Compound, Space group, Case, Theory, Remark, Result
SnAl2MgAs4, "I-42m, no. 121", -, hybrid DFT (HSE06), -, calculated VBM–CBM gap 1.97 eV
AlGa3In2Sb6, "Pm, no. 6", "Al-site Si (Si(Al)), 1 out of 4", DFT (r2SCAN), -, unit cell dimension a 7.724 Å; b-axis lattice constant 4.436 Å; lattice parameter c 10.88 Å; mean dopant–neighbour distance over the 4 closest atoms 2.631 Å; per-atom volume change ΔV/V0 0.407 %
TaRhAl2, P4/mmm, "(110) surface, 4.1 Å film", SOGGA, doubtful: it includes the strain energy of another functional's geometry, surface energy σ 2.21 J/m²
Zn4BeTe5, "R3m, no. 160", "Zn-site Ga (Ga(Zn)) (site 3 of 4), 1 out of 16", DFT (PBEsol), "doubtful: the moment doesn't fit the electron count, so bands are partly filled on this k-mesh", net spin magnetisation per cell 0.556 Bohr magnetons; maximum local spin moment 0.123 Bohr magnetons
Ca2Pt4ZnSi3, P-4m2, "neutral Pt vacancy (site 1 of 3), 40-atom cell", DFT (PBEsol), -, density of states within about 0.4 eV of the Fermi energy 0.487 states/eV per atom
(100)-oriented tetraberyllium boride surface, "P4/nmm, no. 129", 8.3 Å thin film, hybrid DFT (HSE06), -, vacuum work function 4.91 eV
NbCoAl, Pnma, -, DFT (PBEsol), -, mean atomic volume 14.1 Å³/atom
AlAgLa4, "P4/mmm, no. 123", -, HSE03, -, density of states within about 0.4 eV of the Fermi energy 1.031 states/eV per atom
RuRbCsCl4Br2, "I-4m2, no. 119", -, DFT (LDA), -, mean atomic volume 26.3 Å³/atom
NbTi2B4, "Immm, no. 71", "neutral B vacancy (V(B)) (3-fold site), 35-atom supercell, elemental reference states", PET-OMat-S (machine-learned potential), -, energy of formation 2.51 eV
(11-20)-oriented MnBaP2S8 surface, "P-3, no. 147", 8.7 Å thin film, hybrid DFT (HSE06), doubtful, total magnetic moment per atom 0.25 μB per atom
sinoite (disilicon dinitride oxide), -, "O-site Se (Se(O)), 1 out of 12", DFT (PBEsol), -, calculated widest band gap in the vicinity of the Fermi level 4.511 eV; calculated energy gap between occupied and unoccupied states 4.511 eV